First-principles data

1. SnGa2MgAs4 (I-42m, no. 121): SevenNet-l3i5+D3(BJ) (machine-learned potential) K0 56 GPa
2. Zn5Ir6Ge (Cmmm, no. 65), neutral vacant Zn site (site 3 of 3), 36-atom supercell, referenced to the pure elements: hybrid DFT (HSE06) (remark: doubtful: it includes the strain energy of another functional's geometry) formation energy E_f 3.1 eV
3. Hf2CoCuGe2 (P3m1): PET-OMat-S (machine-learned potential) c44 92.25 GPa, Hill-averaged Poisson ratio 0.265, vL (polycrystal) 4.740 km/s, transverse acoustic velocity vT in polycrystalline form 2.680 km/s, Debye temperature (elastic) 352.7 K
4. TaSn2S4Se2 (P-3m1), Pb substituting for Sn, 1 in 8: MS-B86bl (remark: doubtful: it includes the strain energy of another functional's geometry) substitutional energy 1.4 eV
5. InCuAg4 (P3m1, no. 156), neutral vacant Ag site (site 4 of 4), simulation box of 24 atoms: hybrid DFT (HSE06) average DOS within approximately ±0.4 eV of the Fermi level 0.240 states/eV per atom
6. Cd2Zn2Ca3 (Immm, no. 71): BEEF-vdW average DOS within approximately ±0.4 eV of the Fermi level 0.693 states/eV per atom, mixing energy relative to Ca3Zn4 and Ca3Cd4 in the Immm structure 0.916 meV atom⁻¹
7. Cu6LuO8 (I4/mmm, no. 139), O-site N, 1/16 substitution: BEEF-vdW average DOS within approximately ±0.4 eV of the Fermi level 0.475 states/eV per atom
8. Ni2ScB (P3212, no. 153), Ni-site Ag, 1/18 substitution: hybrid DFT (HSE06) calculated occupied-unoccupied gap 0.000 eV
9. Au4PdSr (P-6m2, no. 187), Sr-site Ba, 1/6 substitution: SG4 average DOS within approximately ±0.4 eV of the Fermi level 0.260 states/eV per atom
10. Cd8Mg2S6TeSe3 (Pm, no. 6): hybrid DFT (HSE06) density 4.630 g cm⁻³, nearest-neighbor distance averaged over all atoms 2.563 Å, unit-cell parameter a 7.346 Å, unit-cell parameter b 4.242 Å, c 17.49 Å, angle between the a and c axes of the conventional cell 98.00 deg
11. AuMgSr2, (110) film, roughly 8 angstroms thick, using the ordered phase's crystallographic axes: WC (remark: doubtful) average DOS within approximately ±0.2 eV of the Fermi level 0.903 states/eV per atom
12. thallium carbonate (Tl2CO3) (C2/m, no. 12), neutral vacant O site (site 2 of 2), 36-atom supercell, referenced to the pure elements: DFT-PBEsol formation energy E_f 4.1 eV